First-principles data

With transition-state theory on CCSD(T)//PBE0-D3(BJ), we obtain for the gas-phase reaction Ti(NHtBu)(OMe)3 → Ti(NH2)(OMe)3 + Me2C=CH2 (remark: not checked against measurements) a log10 of the high-pressure rate constant in s⁻¹ (200 °C) of -18.6, a log10 of the high-pressure rate constant in s⁻¹ (300 °C) of -12.9 and a log10 of the high-pressure rate constant in s⁻¹ (400 °C) of -9.0.
Calculations on hydroxylated monoclinic HfO$_{2}$ (001) slab, 7.6 bridging OH per nm², 5.7 OH per nm² replaced by Cl (1.05 nm² cell) with r2SCAN+rVV10 (remark: from a provisional projection) yield a mean ICOHP of the intact back bonds to O before the modification (surface Hf bonded to 1 Cl of the added atoms) of -4.53 eV and a mean ICOHP of the intact back bonds to O after the modification (surface Hf bonded to 1 Cl of the added atoms) of -4.95 eV.
With DFT-r2SCAN, we obtain for an In atom (neighbours O at 2.05, 2.06, 2.16, 2.25, 2.37 and 2.51 Å; nearest metal Zn at 3.24 Å; 2.63 Å from the defect) at interstitial H (charge +1; as a hydroxyl; nearest metals Ga at 2.5 Å, In at 2.5 Å, In at 2.6 Å, Ga at 2.7 Å and In at 2.8 Å) in amorphous In-Ga-Zn oxide (In:Ga:Zn = 4:2:3) (remark: not checked against measurements; a learned potential made the glass; without the cell's charged background, about 0.2 eV higher per unit of positive charge; with the core hole its sign may differ) an initial-state In 1s binding-energy shift (relative to its element's mean in the defect-free film) of 0.35 eV and an initial-state In 1s binding-energy shift (relative to the same atom without the defect) of 0.27 eV.
Calculations on an O atom (bonded to 1 In, 1 Ga and 1 Zn; to 1 In, 2 Ga and 1 Zn without the defect; 2.27 Å from the defect) at an O vacancy (charge +2; the missing O was bonded to 1 Ga and 3 Zn; nearest metals Zn at 2.2 Å, Zn at 2.4 Å, Ga at 2.7 Å, Zn at 2.9 Å and In at 3.5 Å) in amorphous multicomponent oxide with In, Ga and Zn cations in a mole ratio of 1:2:1 with LAK on r2SCAN geometries (remark: such values missed their lab check; a learned potential made the glass) yield a quadrupole coupling C_Q of ¹⁷O of 4.41 MHz.